- RbAuF3 [Pm-3m]: r2SCAN magnetization M 0.00 μ_B/atom
- Na3Lu4AuO8 [R-3m]: r2SCAN computed electronic band gap 2.92 eV
- SrReO3 [R-3c]: r2SCAN magnetization M 0.00 μ_B/atom
- RbSc2I2F5 [I4/mmm]: r2SCAN+rVV10 V/N 21.7 Å³ per atom
- Ba4Cu2S3 [P-3m1]: r2SCAN computed electronic band gap 0.00 eV
- CsBiHg2Cl6 [Pc]: HSE06 computed electronic band gap 3.37 eV
- LiCu2TaSe4 [I-42m]: r2SCAN+rVV10 crystallographic density Dx 5.90 g cm⁻³, energy above the convex hull of competing phases 21 meV atom⁻¹, cohesive energy per atom 4.36 eV per atom
- NaCaSb [F-43m]: r2SCAN V/N 33.2 Å³ per atom